{"compound": "hydroxylated m-ZrO2(-111) at a bridging OH coverage of 4.5 nm⁻²", "system": "C atom (in C5H7O2; bonded to O and 2 C; one of 2 alike) of reacted acetylacetone (enol) (split into C5H7O2 (on Zr) and H (on O)), surface coverage 0.75 nm⁻²", "method": "r²SCAN ΔSCF on r²SCAN+rVV10 geometries", "remark": "not checked against measurements; other products may be lower; less sure, as electrons probably drifted into a level that the hole pulls down", "C 1s core-level shift relative to C bonded to O and 2 C in gas-phase Hacac (heavy-atom neighbors at 1.25, 1.43 and 1.50 Å) [eV]": -1.15, "final-state (screening) part of the C 1s shift (relative to C bonded to O and 2 C in gaseous Hacac, 1.25, 1.43 and 1.50 Å from its heavy neighbours) [eV]": -1.53}
{"compound": "clean Mo(110) surface", "system": "C atom (bonded to 2 H, C and Si) of intact adsorbed Si(nPr)Cl3, surface coverage 0.89 nm⁻²", "method": "RPBE ΔSCF on r²SCAN+rVV10 geometries", "remark": "not checked against measurements; at best metastable, as a reacted form is lower", "core-level C 1s binding-energy shift (relative to C bonded to 2 H, C and Si in gaseous Si(nPr)Cl3, after adding the adsorbate-free surface's work function) [eV]": -1.27}
{"compound": "amine-functionalized monoclinic HfO2(001) bearing 3.8 bridging NH2 and 3.8 bridging OH groups per square nanometer", "system": "C atom (in C2H3O2; bonded to 2 O and C) of reacted acetic acid (split into C2H3O2 (on Hf) and H (on N)), surface coverage 0.95 nm⁻²", "method": "HSE06 ΔSCF on r²SCAN+rVV10 geometries", "remark": "not checked against measurements; the surface is metastable, as it has a lower form; other products may be lower; less sure, as electrons probably drifted into a level that the hole pulls down", "C 1s CLS vs. the C site with 2 O and one C as bonded neighbors in gas-phase AcOH [eV]": -2.05}
{"compound": "amorphous SiO2 bearing 4.1 silicon-bound CH3 groups per square nanometer", "system": "C atom (in a molecule with no bond to the surface; bonded to 3 C) of intact adsorbed benzaldehyde, surface coverage 0.69 nm⁻²", "method": "PBEsol ΔSCF on r²SCAN+rVV10 geometries", "remark": "not checked against measurements; one small patch, and a learned potential made the glass; at best metastable, as a reacted form is lower", "core-level C 1s binding-energy shift (relative to C bonded to 3 C in gaseous benzaldehyde) [eV]": -1.12}
{"compound": "RuAl(110) (clean surface)", "system": "C atom (bonded to 3 H and N; one of 2 alike) of intact adsorbed SiH3(NMe2), surface coverage 1.00 nm⁻²", "method": "RPBE ΔSCF on r²SCAN+rVV10 geometries", "remark": "not checked against measurements; at best metastable, as a reacted form is lower", "core-level C 1s binding-energy shift (relative to C bonded to 3 H and N in gaseous SiH3(NMe2), after adding the adsorbate-free surface's work function) [eV]": -1.12}
{"compound": "clean Ru(0001) surface", "system": "C atom (bonded to 3 H and N; one of 4 alike) of intact adsorbed SiMe2(NMe2)2, surface coverage 0.99 nm⁻²", "method": "RPBE ΔSCF on r²SCAN+rVV10 geometries", "remark": "not checked against measurements", "C 1s core-electron binding energy shift (ΔCEBE) from C attached to 3 H and one N in an isolated SiMe2(NMe2)2 molecule after adding the work function of the surface without adsorbate [eV]": -0.37}
{"compound": "H/Si0.5Ge0.5(100)-(2×1) with two H per dimer, one on each atom", "system": "C atom (in C2H6N; bonded to 3 H and N; one of 2 alike) of reacted Sn(NMe2)4 (split into C6H18N3Sn (on Ge) and C2H6N (on Si)), surface coverage 0.82 nm⁻²", "method": "PBEsol ΔSCF on r²SCAN+rVV10 geometries", "remark": "not checked against measurements; one random arrangement of the alloy; other products may be lower", "C 1s core-level shift relative to C bonded to 3 H and N in gas-phase Sn(NMe2)4 [eV]": -1.24}
{"compound": "dimerized Si(100) (2×1) with a monolayer of F, one on each dimer atom", "system": "C atom (in C2H4O2; bonded to 3 H and C) of reacted acetic acid (inserted into a surface Si-Si bond), surface coverage 0.85 nm⁻²", "method": "r²SCAN ΔSCF on r²SCAN+rVV10 geometries", "remark": "not checked against measurements; other products may be lower", "C 1s CLS vs. the C site with 3 H and one C as bonded neighbors in gas-phase AcOH [eV]": -0.56, "initial-state contribution to the C 1s core-level shift relative to C bonded to 3 H and C in gas-phase AcOH [eV]": 1.19, "relaxation contribution to the C 1s chemical shift, referenced to carbon bonded to 3 H and one C in the free AcOH molecule [eV]": -1.75}
{"compound": "clean Co(0001) surface", "system": "C atom (in C8H10O2Ru; bonded to O and Ru, and to 3 Co of the surface; one of 2 alike) of the adsorbed product of the step Ru(dmbd)(CO)3 → Ru(dmbd)(CO)2* + CO* (dmbd = 2,3-dimethylbutadiene), surface coverage 1.19 nm⁻²", "method": "r²SCAN ΔSCF on r²SCAN+rVV10 geometries", "remark": "not checked against measurements; the product may have lower forms", "shift in carbon 1s binding energy, after adding the work function of the surface without adsorbates, from that of carbon bonded to oxygen and ruthenium in Ru(dmbd)(CO)3 vapor [eV]": -2.69, "initial-state part of the C 1s shift (relative to C bonded to O and Ru in gaseous Ru(dmbd)(CO)3, after adding the adsorbate-free surface's work function) [eV]": 0.46, "final-state (screening) part of the C 1s shift (relative to C bonded to O and Ru in gaseous Ru(dmbd)(CO)3, after adding the adsorbate-free surface's work function) [eV]": -3.15}
{"compound": "SiO2 on the polar faces of 4H-SiC (model 3)", "system": "C atom (bonded to 4 Si at 1.88 Å; 6.4 Å into the 4H-SiC from the interface at the Si face (0001) of 4H-SiC) in a stack", "method": "PBEsol ΔSCF on HSE06 geometries", "remark": "atoms' shifts narrowly missed their lab check; one small model of the interface", "core-level shift (CLS) of C 1s from its mean binding energy at interior sites of the 4H-SiC [eV]": -0.02, "initial-state part of the C 1s XPS chemical shift, measured from the mean peak position inside the 4H-SiC [eV]": -0.02, "total minus initial-state C 1s core-level shift (both relative to the mean line inside the 4H-SiC) [eV]": 0.00}
{"compound": "β-Si3N4(0001) surface with 6.0 NH2 and 6.0 NH groups per nm²", "system": "C atom (in C5H7O2, which has no bond to the surface; bonded to O and 2 C; one of 2 alike) of reacted acetylacetone (enol) (split into C5H7O2 (with no bond to the surface) and H (on N)), surface coverage 0.67 nm⁻²", "method": "PBEsol ΔSCF on r²SCAN+rVV10 geometries", "remark": "not checked against measurements; other products may be lower", "C 1s core-level shift relative to C bonded to O and 2 C in gas-phase Hacac (heavy-atom neighbors at 1.31, 1.38 and 1.49 Å) [eV]": -2.41}
{"compound": "amorphous Al2O3 surface with OH at an areal density of 7.2 nm⁻²", "system": "C atom (in CH3; bonded to 3 H, and to Al of the surface) of reacted AlMe3 (split into C2H6Al (on O) and CH3 (on Al)), surface coverage 0.90 nm⁻²", "method": "HSE06 ΔSCF on r²SCAN+rVV10 geometries", "remark": "not checked against measurements; one small patch, and a learned potential made the glass; the surface is metastable, as it has a lower form; other products may be lower", "chemical shift of the carbon 1s binding energy relative to carbon bound to 3 H and Al in vapour-phase trimethylaluminium [eV]": -1.79}
{"compound": "bare NiAl(110)", "system": "C atom (in C3NiO3; bonded to O and Ni) of reacted Ni(CO)4 (split into C3NiO3 (on Al and Ni) and CO (on Ni)), coverage 1.08 per nm²", "method": "r²SCAN ΔSCF on r²SCAN+rVV10 geometries", "remark": "not checked against measurements; other products may be lower", "ΔBE(C 1s) vs. C bonded to O and Ni in Ni(CO)4(g), bare-surface work function added [eV]": -3.06, "initial-state part of the C 1s shift (relative to C bonded to O and Ni in gaseous Ni(CO)4, after adding the adsorbate-free surface's work function) [eV]": -0.03, "final-state (screening) part of the C 1s shift (relative to C bonded to O and Ni in gaseous Ni(CO)4, after adding the adsorbate-free surface's work function) [eV]": -3.03}
{"compound": "4H-SiC", "space_group": "P63mc", "system": "F-B pair (FC–BSi), 4H polytype, charge +2, on the Si site with 4 C at 1.88 to 1.89 Å and the C site with 4 Si at 1.88 to 1.90 Å, atom: C with 1 B at 1.63 Å and 3 Si at 1.91 to 1.92 Å, 1.6 Å from the defect", "method": "HSE06 ΔSCF on r²SCAN geometries", "remark": "such values missed their lab check", "carbon 1s core-electron binding energy minus its value at the same site in the defect-free lattice [eV]": 0.87, "C 1s BE shift referenced to the mean over C sites in the pristine host [eV]": 0.84}
{"compound": "bare MgO(100)", "system": "C atom (bonded to 3 H and N; one of 8 alike) of intact adsorbed Hf(NMe2)4, coverage 0.71 per nm²", "method": "r²SCAN ΔSCF on r²SCAN+rVV10 geometries", "remark": "not checked against measurements", "shift of the carbon 1s binding energy from that of carbon bonded to 3 H and one N in tetrakis(dimethylamino)hafnium vapour [eV]": -0.83, "C 1s BE shift due to initial-state effects, relative to C with bonds to 3 H and N in Hf(NMe2)4 vapor [eV]": 0.09, "C 1s final-state shift referenced to C bonded to 3 H and N in gaseous TDMAHf [eV]": -0.92}
{"compound": "clean Cu(111) surface", "system": "C atom (in CH3; bonded to 3 H, and to 3 Cu of the surface; one of 2 alike) of reacted InMe3 (split into CH3In (on Cu) and 2 × CH3 (on Cu)), surface coverage 1.14 nm⁻²", "method": "PBEsol ΔSCF on r²SCAN+rVV10 geometries", "remark": "not checked against measurements; other products may be lower", "C 1s CLS (ref.: C bonded to 3 H and In in InMe3 gas, WF of adsorbate-free surface added) [eV]": -0.70}